First-principles data

## amorphous InGaZnO4 of low density (4.75 g/cm³), In atom (with a share of the trapped electrons; neighbours O at 2.11, 2.16, 2.37 and 2.44 Å; nearest metal Zn at 2.63 Å; 4.04 Å from the defect) at an O vacancy holding one H (charge -1; as H on metal; the missing O was bonded to 1 In and 3 Zn; nearest metals Zn at 1.7 Å, In at 2.0 Å, Zn at 2.3 Å, Zn at 3.1 Å and Zn at 3.2 Å)
r²SCAN results
remark: such values missed their lab check, which had only other elements; a learned potential made the glass; it may ionize in a larger cell; metals trap two of the electrons, and in HSE06 such forms are almost never as stable as charge +1
quadrupole coupling C_Q of ¹¹⁵In: -339 MHz
field-gradient asymmetry η: 0.51

## gaseous Si(OMe)3(OAc), name: (acetato)trimethoxysilane
ωB97X-D3(BJ) results
shortest Si-O distance (center to ligand): 1.622 Å
longest Si-O distance (center to ligand): 2.897 Å
smallest O-Si-O angle: 51 degrees
largest O-Si-O angle: 151 degrees

## cobalt aluminide (space group Pm-3m), substrate-free layer, 1.2 nm thick, parallel to the (110) plane, 6 atomic layers, with 8.9 H atoms/nm² adsorbed in an ordered layer on the top face, 300 K, current along [001]
GGA-PBEsol results
remark: not checked against measurements
ballistic conductance per width: 8.40 G₀/nm
ballistic conductance per cross-sectional area: 0.543 ×10¹⁵ S/m²
ratio to the bulk's ballistic conductance per area: 1.12
ratio to the bulk's conductivity (at the same constant relaxation time): 0.877
ratio to the clean film's ballistic conductance (along the same crystal direction): 0.811

## 4H-silicon carbide (space group P63mc), complex of a N atom occupying a C lattice site and a vacancy on the C sublattice, 4H polytype, charge +1, on the C site with 4 Si at 1.89 Å and the C site with 4 Si at 1.88 to 1.90 Å, atom: C with 4 Si at 1.88 to 1.97 Å, 2.9 Å from the defect
r²SCAN results
Bader charge of C (ground state): -2.64 e
change in the Bader charge of C (from the perfect crystal): 0.09 e

## a-TiO2 with a surface OH coverage of 4.1 per nm², reaction O-H* + Ru(EtCp)2 → O-Ru(EtCp)* + EtCpH (Ru(EtCp)2 = bis(ethylcyclopentadienyl)ruthenium) at a full inhibitor layer of 3-hexyne (bound by hexyne + H* → C6H11*; 2.7 per nm²), less one molecule per cell,, 1.46 nm² cell, gas at 10 Pa
transition-state theory on rev-vdW-DF2//r²SCAN+rVV10 results
remark: not checked against measurements; an unconfirmed saddle; one patch of a glass that a learned potential made; with estimated vibrations
Arrhenius activation energy of the reaction from the adsorbed state (250 °C): 2.16 eV
log10 of the rate constant of the reaction from the adsorbed state in s⁻¹ (250 °C): -8.1
log10 of the reverse rate constant in s⁻¹ (250 °C): 2.5
log10 of the reaction probability per collision (250 °C): -18.3

## BCl3 on amorphous SiO2 with 2.1 trimethylsiloxy (OSiMe3) and 2.1 OH groups per nm², coverage 0.69 per nm², intact
r²SCAN+rVV10 results
remark: distant slab atoms move, so it may depend on the cell's size; one small patch, and a learned potential made the glass; the surface is metastable, as it has a lower form; at best metastable, as a reacted form is lower in r2SCAN+rVV10
net Bader charge on the adsorbate: -0.02 e
vacuum level shift on adsorption: 0.27 eV

## Al_In near the a-HfO2/a-In3GaZn2O8 interface, 1.5 Å into the amorphous In3GaZn2O8 from interface 1
r²SCAN results
remark: one site in one model; one charge is only metastable; the glass itself may hold the carrier; includes a wider rearrangement of the stack; the same calculation in HSE06 missed its lab check
transition level above valence band of amorphous In3GaZn2O8 (+2/0): -0.04 eV

## gaseous Ru(acnac)2, acnac: 4-methylamino-3-penten-2-onato
PBE0-D3(BJ) results
energy of the singlet relative to the triplet: 34.1 kJ/mol

## amorphous multicomponent oxide with In, Ga and Zn cations in a mole ratio of 4:2:3, Zn atom (bonded to 4 O at 1.89 to 2.05 Å), defect-free, quenched sample 3
r²SCAN with semicore states results
remark: such values missed their lab check; a learned potential made the glass
quadrupole coupling C_Q of ⁶⁷Zn: -19.9 MHz

## a free-standing (101) film of 5 cation layers cut from tetragonal (P42/nmc) Hf0.5Zr0.5O2, indexed on a 3.6 × 3.6 × 5.2 Å cell, Hf and Zr in alternate planes, with 4 × (O added as a peroxide) on each face per 45 Å² cell
r²SCAN+rVV10 results
remark: not checked against measurements; it may have no barrier to the lower form; only metastable
surface energy (mean of both faces, relative to the crystal and free O2 at 0 K): 2.20 J/m²
energy relative to the bulk monoclinic (P21/c) phase and free O2 at 0 K: 712.7 meV per cation
energy change from the bare film (per O added as a peroxide, taking up O2, negative if favorable): 0.484 eV
energy above the lowest structure found for this film: 25 meV per cation
magnitude of the difference between its faces' vacuum levels: 0.46 eV
change in ionisation energy from the bare film (from the bulk band edge, mean of both faces): 0.41 eV

## hafnium oxide (space group Pca21), complex of a vacancy on the O sublattice and a vacancy on the O sublattice, in its lowest form at each charge
HSE06 results
remark: not checked against measurements
relaxation volume (charge -2, Fermi level at the valence band top): -0.5 Å³
relaxation volume (charge -2, Fermi level at the conduction band bottom): -3.3 Å³
slope of the formation energy with tensile biaxial strain in the (001) plane (charge -2, Fermi level at the valence band top): 59 meV/%
slope of the formation energy with tensile strain under uniaxial stress along [100] (charge -2, Fermi level at the valence band top): 93 meV/%

## Mo(OH)F4* dissociation into MoF4* and OH* on Mo(110)
rev-vdW-DF2 results
remark: this method puts whole depositions too far uphill
reaction energy (each species adsorbed separately): -0.52 eV

## bare Ru(0001), reaction Ta(NMe2)5 → Ta(NMe2)4* + NMe2* (Ta(NMe2)5 = pentakis(dimethylamido)tantalum) at a full inhibitor layer of butanethiol (bound by BuSH → C4H9S* + ½ H2; 5.7 per nm²), 1.57 nm² cell, gas at 10 Pa
transition-state theory on optB88-vdW//r²SCAN+rVV10 results
remark: not checked against measurements; a surface atom is drawn up, over an unknown barrier; from a constrained structure, not a true saddle; the top may be a constrained point on the way into the layer; with estimated vibrations
log10 of the rate constant of the reaction from the adsorbed state in s⁻¹ (250 °C): -53.2

## missing O atom with N added, near the boundary of amorphous HfO2 on amorphous InGaZn4O7, 0.6 Å into the amorphous InGaZn4O7 from interface 1
r²SCAN results
remark: one site in one model; the glass itself may hold the carrier; the same calculation in HSE06 missed its lab check
transition level above valence band of amorphous InGaZn4O7 (+1/-1): 0.81 eV

## CCHCHC on the mixed aluminum/iridium-terminated IrAl (110) surface
rev-vdW-DF2 results
net Bader charge on the adsorbate: -1.41 e
work function change on adsorption (one adsorbate per 1.02 nm²): -0.44 eV
highest harmonic wavenumber of the adsorbate: 3048 cm-1

## C54 TiSi2 (space group Fddd), C on Si's site
r²SCAN results
remark: not checked against measurements
lowest principal value of the elastic dipole (positive if it expands the crystal): -11.1 eV
middle principal value of the elastic dipole (positive if it expands the crystal): -6.0 eV
highest principal value of the elastic dipole (positive if it expands the crystal): -1.6 eV

## CH3CH2CH2* → CH3CHCH2* + H* on the Si-terminated TaSi2(10-12) surface
optB88-vdW//rev-vdW-DF2 results
remark: the same calculation in rev-vdW-DF2 missed its lab check
activation barrier from the adsorbed reactant: 1.14 eV

## Be/Si co-substituted wurtzite AlN with cation-site fractions of 25% Be and 25% Si, stress-free, one quasi-random Al24Be12Si12N48 cell
r²SCAN+rVV10 results
remark: this method missed its lab check
electromechanical coupling kt²: 3.1 %

## the reaction RuF* → Ru* + F* on Al-terminated RuAl(100)
optB88-vdW//rev-vdW-DF2 results
remark: this method puts whole depositions too far uphill
reaction energy (each species adsorbed separately): -0.84 eV

## Cr substitutional at the Se site of freestanding single-layer 2H-MoSe2
dielectric-dependent range-separated hybrid r²SCAN results
most stable charge with Fermi level in mid gap: 0.00 e
highest stable charge: 1 e
lowest stable charge: -1 e

## bare TiN(100), reaction [C2H3O2]* + Mo(PhEt)2 → [C2H3O2]Mo(PhEt)* + PhEt (Mo(PhEt)2 = bis(ethylbenzene)molybdenum) at a full inhibitor layer of acetic acid (bound by AcOH → C2H3O2* + ½ H2; 5.6 per nm²), less one molecule per cell,, 1.78 nm² cell, gas at 10 Pa
transition-state theory on r²SCAN+rVV10 results
remark: not checked against measurements; from a constrained structure, not a true saddle; with estimated vibrations
log10 of the net rate per site in s⁻¹, ignoring competing reactions (150 °C): -29.6
log10 of the net rate per site in s⁻¹, ignoring competing reactions (250 °C): -24.3
log10 of the net rate per site in s⁻¹, ignoring competing reactions (350 °C): -20.7

## gallium nitride, complex of a vacancy on the N sublattice and H in an interstitial position, charge +1, spin 1/2, about Cs symmetry, nucleus: Ga with 3 N at 1.91 to 1.95 Å, with the most spin, mean of 2 alike
PBEsol on HSE06 geometries results
remark: this charge is never the stable one
quadrupole coupling eQVzz/h of ⁶⁹Ga: 50.5 MHz
net spin on the atom (in its Voronoi cell): 0.200 electrons

## gaseous MoO2EtCl, name: chloro(ethyl)dioxomolybdenum
ωB97X-D3(BJ) results
Mo-O distance (center to ligand): 1.666 Å
Mo-C distance (center to ligand): 2.088 Å
Mo-Cl distance: 2.260 Å
C-Mo-Cl angle: 109 degrees
smallest C-Mo-O angle: 105 degrees
largest C-Mo-O angle: 106 degrees

## hydroxylated (0001) surface of hexagonal La2O3 with 10.0 OH groups per nm², reaction O-H* + O-Hf(NEtMe)3* → (O)2Hf(NEtMe)2* + HNEtMe (later ligand exchange; following O-H* + Hf(NEtMe)4 → O-Hf(NEtMe)3* + HNEtMe; the grafted Hf is bonded to one O and one OH of the surface), 1.20 nm² cell
transition-state theory on RPBE//r²SCAN+rVV10 results
remark: r2SCAN+rVV10 missed its lab check on barriers
log10 of the rate constant of crossing the barrier in s⁻¹ (100 °C): 7.7
log10 of the rate constant of crossing the barrier in s⁻¹ (200 °C): 8.8
log10 of the rate constant of crossing the barrier in s⁻¹ (300 °C): 9.5
log10 of the rate constant of crossing the barrier in s⁻¹ (400 °C): 10.0

## the gas-phase dissociation GeH2(OH) → GeH(OH) + H
B2GP-PLYP-D3(BJ)//ωB97X-D3(BJ) results
remark: not checked against measurements
bond dissociation energy at 0 K: 1.75 eV

## isolated neutral Ga–In atom pair, lowest electronic state found, classical scattering by the repulsive part of the potential, by centre-of-mass energy
scalar-relativistic r²SCAN results
remark: not checked against measurements
momentum-transfer cross section (at 100 eV): 4.46 Å²
momentum-transfer cross section (at 300 eV): 2.88 Å²
momentum-transfer cross section (at 1000 eV): 1.57 Å²
momentum-transfer cross section (at 3000 eV): 0.829 Å²

## splitting of surface-bound SiH into adsorbed hydrogen and silicon atoms on Si-terminated tetragonal WSi2(112)
r²SCAN+rVV10//rev-vdW-DF2 results
remark: the same calculation in rev-vdW-DF2 missed its lab check
activation barrier from the adsorbed reactant: 0.47 eV

## gaseous MnCl2, name: manganese dichloride
binary-encounter-Bethe (BEB) theory on Hartree-Fock orbitals with an ωB97M-V threshold results
remark: not checked against measurements; its ionization threshold is unsure; Hartree-Fock's electronic state may differ from DFT's
electron-impact ionization rate coefficient (Maxwellian electrons, kT = 2 eV): 1.7e-16 m³/s
electron-impact ionization rate coefficient (Maxwellian electrons, kT = 3 eV): 1.7e-15 m³/s
electron-impact ionization rate coefficient (Maxwellian electrons, kT = 5 eV): 1.3e-14 m³/s
electron-impact ionization rate coefficient (Maxwellian electrons, kT = 10 eV): 6.7e-14 m³/s

## Ag3 cluster adsorbed on monolayer WSe2, unreacted with the surface
GGA-PBEsol results
remark: the same calculation in r2SCAN+rVV10 missed its lab check
energy of the heaped or upright form less the flat-lying form: -0.28 eV

## Si(OSiH3)3–CH3 + F⁻(aq) (Si–C cleavage, low-k OSG cluster model), 3 further explicit waters, etchant at 1 mol/L, associative path
ωB97M-V/SMD//B3LYP-D4 results
remark: this method missed its lab check
Gibbs energy of the reactant complex relative to the separated reactants (25 °C): 43.1 kJ/mol
Gibbs energy of the first transition state relative to the separated reactants (Si-F forms, 25 °C): 54.9 kJ/mol
Gibbs energy of the intermediate relative to the separated reactants (adduct, 25 °C): 47.0 kJ/mol
Gibbs energy of the second transition state relative to the separated reactants (Si-O forms, Si-C breaks and H transfer, 25 °C): 188.1 kJ/mol
Gibbs energy of the product complex relative to the separated reactants (25 °C): -60.5 kJ/mol

## gaseous ZnMeCl⁺, doublet, cation of: chloro(methyl)zinc
ωB97X-D3(BJ) results
Hirshfeld charge on the Zn atom: 0.76 e
Hirshfeld charge on the methyl ligand: 0.36 e
Hirshfeld charge on the Cl atom: -0.12 e
Hirshfeld spin population on the Zn atom: 0.20
Hirshfeld spin population on the methyl ligand: 0.72
Hirshfeld spin population on the Cl atom: 0.08

## bare W(110), reaction HfCp(NMe2)3 → C11H22HfN3* + H* (by C-H scission; HfCp(NMe2)3 = (cyclopentadienyl)tris(dimethylamido)hafnium) at a full inhibitor layer of trimethylamine (bound by NMe3 → C3H8N* + ½ H2; 3.4 per nm²), 1.48 nm² cell, gas at 10 Pa
transition-state theory on rev-vdW-DF2//r²SCAN+rVV10 results
remark: not checked against measurements; the inhibitors move aside, over an unknown barrier; with estimated vibrations
Arrhenius activation energy of the reaction from the adsorbed state (250 °C): 1.53 eV
log10 of the rate constant of the reaction from the adsorbed state in s⁻¹ (250 °C): -6.5
log10 of the reaction probability per collision (250 °C): -20.7